crystal, space group, case, experiment, functional, result
W₃Te₄, R3̄, no spin, -, r2SCAN+rVV10, ρ_calc 9.80 g/cm^3; cohesive energy 5.08 eV atom⁻¹; Fermi-level density of states 0.328 per eV per atom
NbO2F, P42/m, -, NbO2F (Pm-3m): density 4 g/cm³, DFT (r2SCAN), ρ_calc 3.50 g/cm^3; energy above the lowest-energy combination of other phases 145 meV/atom; cohesive energy 6.20 eV atom⁻¹
SrGePN3, P21, -, -, DFT (r2SCAN), ρ_calc 4.65 g/cm^3; energy above the lowest-energy combination of other phases 135 meV/atom; cohesive energy 4.65 eV atom⁻¹
VS, P63/mmc, -, "density 4.89 g/cm³ (hexagonal, theoretical density)", DFT (r2SCAN), ρ_calc 4.39 g/cm^3; energy above the lowest-energy combination of other phases -103 meV/atom; cohesive energy 5.12 eV atom⁻¹
NiNbO₄, C2/m, -, -, DFT (r2SCAN), ρ_calc 4.96 g/cm^3; energy above the lowest-energy combination of other phases 61 meV/atom; cohesive energy 5.82 eV atom⁻¹; Fermi-level density of states 0.30 per eV per atom
ZrSnO₃, R3̄, -, -, r2SCAN+rVV10, ρ_calc 4.97 g/cm^3; cohesive energy 6.30 eV atom⁻¹
K₁₅Zr₈ClO₂₄, P1, -, -, hybrid DFT (HSE06), ρ_calc 3.29 g/cm^3; energy above the lowest-energy combination of other phases 69 meV/atom
PdAs2S4, P21/c, -, -, r2SCAN+rVV10, ρ_calc 4.25 g/cm^3; energy above the lowest-energy combination of other phases 41 meV/atom; cohesive energy 3.49 eV atom⁻¹
Zr₃O, R3̄m, -, -, DFT-PBEsol, ρ_calc 6.84 g/cm^3; energy above the lowest-energy combination of other phases 60 meV/atom; Fermi-level density of states 0.72 per eV per atom
DyFe₄Si₂, Pnnm, -, -, DFT (r2SCAN), ρ_calc 7.41 g/cm^3; energy above the lowest-energy combination of other phases 20 meV/atom; Fermi-level density of states 0.42 per eV per atom
Co2NbSi, Fm-3m, -, -, DFT (r2SCAN), ρ_calc 7.90 g/cm^3; energy above the lowest-energy combination of other phases 153 meV/atom; cohesive energy 5.50 eV atom⁻¹; Fermi-level density of states 0.30 per eV per atom
Mn₂SiO₅, P1̄, -, -, r2SCAN+U, ρ_calc 4.37 g/cm^3; energy above the lowest-energy combination of other phases 80 meV/atom